First-principles data

1. Cd5 Ga1 Ge3 Li7 O16 (space group P1, #1): DFT (r2SCAN) r2SCAN-calculated ε_inf 3.47
2. W12Te2Se11S11 (space group P31m): DFT (r2SCAN) r2SCAN-calculated ε_inf 11.36
3. Ag4 In5 Li5 S20 Tl4 Zn2 (space group I4̄, #82): DFT (r2SCAN) r2SCAN-calculated ε_inf 6.88
4. Hf1 Rb2 S5 Zn2 (space group Cmcm, #63): DFT (r2SCAN) r2SCAN-calculated ε_inf 4.67
5. B1 Cd2 O5 Tl1 (space group Pbam, #55): DFT (r2SCAN) r2SCAN-calculated ε_inf 4.64
6. pyrite-type tin dioxide: DFT (r2SCAN) r2SCAN-calculated ε_inf 4.77; vs measured: SnO2 (rutile, P42/mnm): electronic permittivity 3.92 (low temperature)
7. Ba1 N2 O3 Si1 Y2 (space group I4cm, #108): DFT (r2SCAN) r2SCAN-calculated ε_inf 4.99
8. Al2 Be1 O6 Si1 (space group Pnma, #62): DFT (r2SCAN) r2SCAN-calculated ε_inf 3.09
9. Mg1 Sr4 Te5 (space group R3̄m, #166): DFT (r2SCAN) r2SCAN-calculated ε_inf 5.78
10. SrLuMgGa2S6F (space group P312): DFT (r2SCAN) r2SCAN-calculated ε_inf 4.55
11. Be3 O4 Zn1 (space group I4̄2m, #121): DFT (r2SCAN) r2SCAN-calculated ε_inf 3.25
12. LiSr3AlSb2Se2 (space group P2/m): DFT (r2SCAN) r2SCAN-calculated ε_inf 6.83
13. Ga1 Li1 O4 Zn2 (space group I4̄, #82): DFT (r2SCAN) r2SCAN-calculated ε_inf 3.63
14. Al3 Cd2 Cu3 Se2 Te8 Zn2 (space group P1, #1): DFT (r2SCAN) r2SCAN-calculated ε_inf 8.00
15. Po2 S11 Se11 W12 (space group P3, #143): DFT (r2SCAN) r2SCAN-calculated ε_inf 11.72
16. RbAgZrSeS2 (space group P21/m): DFT (r2SCAN) r2SCAN-calculated ε_inf 6.17
17. Cs1 K1 O4 Pb1 Ti1 (space group R3, #146): DFT (r2SCAN) r2SCAN-calculated ε_inf 3.20
18. As1 S2 Sb1 Se1 (space group P2₁/c, #14): DFT (r2SCAN) r2SCAN-calculated ε_inf 8.06
19. BeAl2Si34C36 (space group Cm): DFT (r2SCAN) r2SCAN-calculated ε_inf 6.74
20. RBBF (space group R32, #155): DFT (r2SCAN) r2SCAN-calculated ε_inf 2.16
21. Ca1 Cd1 P2 S6 (space group C2, #5): DFT (r2SCAN) r2SCAN-calculated ε_inf 4.93
22. Cl15 K16 Na1 O8 Rb16 (space group P2, #3): DFT (r2SCAN) r2SCAN-calculated ε_inf 2.77
23. La2 O4 Zn1 (space group P4₂/ncm, #138): DFT (r2SCAN) r2SCAN-calculated ε_inf 4.69
24. 1T-zirconium disulfide (space group P3̄m1, #164): DFT (r2SCAN) r2SCAN-calculated ε_inf 8.09; vs measured: electronic permittivity 9.23 (in the basal plane, infrared reflectivity)